Computed values

Compound  Symmetry  Case  Functional  Remark  Mean outward shift of the defect site's first shell of neighbours [Å]  Largest shift of a host atom [Å]
Sc2AlSi2  Immm  neutral Al vacancy, 40-atom cell  DFT (r2SCAN)  -  -0.105  0.110
ScZrRuAg  P4mm  neutral Sc-on-Zr antisite, 32-atom cell  DFT (r2SCAN)  -  -0.009  0.044
hexagonal LiBaSb  P6_3/mmc, hexagonal  neutral Sb vacancy, cell size N_atoms = 24  DFT (PBEsol)  -  0.047  0.065
monoclinic cesium uranyl tetrachloride  C2/m, monoclinic  neutral Cs vacancy, cell size N_atoms = 36  DFT (PBEsol)  -  0.085  0.400
orthorhombic Al3PAsSb  C222, orthorhombic  neutral antisite P on the As sublattice, cell size N_atoms = 72  DFT (r2SCAN)  -  -0.062  0.067
RbFeGaF6  P312  neutral F vacancy, 27-atom cell  DFT (r2SCAN)  -  -0.162  1.147
GaAl3P2As2  Cmm2  neutral P-on-As antisite, 32-atom cell  DFT (r2SCAN)  -  -0.059  0.060
monoclinic K2PbZrTe4  P2/m, monoclinic  neutral Pb vacancy, cell size N_atoms = 32  DFT (r2SCAN)  -  -0.024  0.110
monoclinic Sr3Pt7Au2  C2/m, monoclinic  neutral antisite Pt on the Au sublattice, cell size N_atoms = 36  DFT (r2SCAN)  -  -0.035  0.069
tetragonal La14InSn  P4/mmm, tetragonal  neutral La vacancy (site 4 of 5), cell size N_atoms = 32  DFT (r2SCAN)  -  -0.152  0.471
tetragonal TaNb2Mo5  I4/mmm, tetragonal  neutral Mo vacancy (next to 2 Mo, 4 Nb and 2 Ta), cell size N_atoms = 32  DFT (r2SCAN)  -  -0.022  0.079
monoclinic ZrTiSe3Te  Pm, monoclinic  neutral antisite Te on the Se sublattice (site 4 of 6), cell size N_atoms = 24  r²SCAN+D3(BJ)  -  0.063  0.084
trigonal CaZnSbH  P3m1, trigonal  neutral Zn vacancy, cell size N_atoms = 36  DFT (r2SCAN)  -  0.162  0.260
orthorhombic MgZr3N  Pmmm, orthorhombic  neutral antisite Zr on the Mg sublattice, cell size N_atoms = 30  DFT (r2SCAN)  -  0.009  0.117
tetragonal Fe2CoPt9  P4/mmm, tetragonal  neutral antisite Pt on the Fe sublattice, cell size N_atoms = 48  DFT (r2SCAN)  not the ground state  0.041  0.049
Ba2CoGe2O7  P-421m  neutral O vacancy (next to 1 Co and 1 Ge), 24-atom cell  DFT (r2SCAN)  -  -0.197  0.346
VMo3Ga2C2  P3m1  neutral Mo-on-V antisite, 32-atom cell  DFT (r2SCAN)  -  0.048  0.048
YGaAl6N8  P-42m  neutral N vacancy (next to 3 Al and 1 Y), 32-atom cell  DFT (r2SCAN)  -  -0.005  0.237
tetragonal AgRh5Se8  I-4m2, tetragonal  neutral Rh vacancy (6-fold site), cell size N_atoms = 28  DFT (r2SCAN)  -  0.013  0.178
rhombohedral YMn2Si  R3m, rhombohedral  neutral Si vacancy, cell size N_atoms = 32  DFT (PBEsol)  -  -0.040  0.056
IrAg8  I4/mmm  neutral Ag vacancy (next to 11 Ag and 1 Ir), 27-atom cell  DFT (r2SCAN)  -  -0.027  0.067
AuAg  P-3m1  neutral Ag vacancy, 36-atom cell  DFT (r2SCAN)  -  -0.038  0.042
LiMgPdSn-type TiFeCoSn  -  neutral antisite Ti on the Fe sublattice, cell size N_atoms = 32  DFT (PBEsol)  doubtful  0.074  0.080
rhombohedral Sn4BiTe5  R-3m, rhombohedral  neutral antisite Bi on the Te sublattice (site 1 of 3), cell size N_atoms = 30  DFT (r2SCAN)  -  -0.058  0.059